DFT results

When cubic PdCdBi in F-43m is calculated with r2SCAN, the magnetic moment is 0.00 Bohr magnetons per atom.

When tetragonal Hg2SnCl6 in I-4 is calculated with r2SCAN+rVV10, the magnetic moment is 0.00 Bohr magnetons per atom.

We ran r2SCAN on monoclinic ThTiO4 in P21/c (temperature: 300) and found that its phonon thermal conductivity κph in the direction where it is highest, from the Boltzmann equation with r2SCAN at 300 K is 3.27 W/(m·K), its average lattice thermal conductivity κL at 300 K without isotope scattering (Boltzmann transport equation, r2SCAN) is 2.93 W/(m·K), its four-phonon scattering rate of heat-carrying phonons normalized to their total rate at 300 K (Boltzmann equation, r2SCAN functional) is 8 % and its mean free path above which phonons carry half of the heat at 300 K (Boltzmann transport, r²SCAN) is 16.2 nm.

We ran r2SCAN on tetragonal Pt2CdGa in P4/mmm and found that its crystal density is 14.93 g/cc, its energy above the convex hull of competing phases is 121 meV per atom, its cohesive energy of the solid is 4.26 eV per atom and its electronic density of states at the Fermi level N(EF) is 0.25 per eV per atom.

When rhombohedral AgMnBr3 in R-3 is calculated with r2SCAN+U+rVV10, the largest atom-resolved magnetic moment is 4.55 μB, the magnetization is 0.00 T and the energy advantage of parallel spin alignment over the best alternative arrangement is -2.3 meV per magnetic atom.

We ran PBEsol, from the optical spectrum on hafnium tin carbide MAX phase in P63/mmc (wavelength: 800, thickness: 10) and found that its Drude plasma frequency is 5.09 eV.

When Ag2MnHfS4 in Pm is calculated with r2SCAN+rVV10, the theoretical direct band gap is 0.84 eV.

When TlInCl2 in Pmma is calculated with r2SCAN+rVV10, the formation enthalpy is -1.09 eV per atom.

We ran r2SCAN on monoclinic silver iodide in Cm and found that its low-frequency dielectric constant is 12.3. Measurements on AgI (sphalerite, F-43m) find a static permittivity of 10.

When Ba2CaTeO6 in Fm-3m is calculated with r2SCAN, the theoretical direct band gap is 4.17 eV.

We ran r2SCAN, of the electrons alone on rhombohedral silver bismuth sulfide in R-3m and found that its index of refraction is 3.828 and its birefringence is 0.473.

We ran r2SCAN on Ag3Ir(CN)6 in Cm and found that its magnetic moment is 0.00 Bohr magnetons per atom.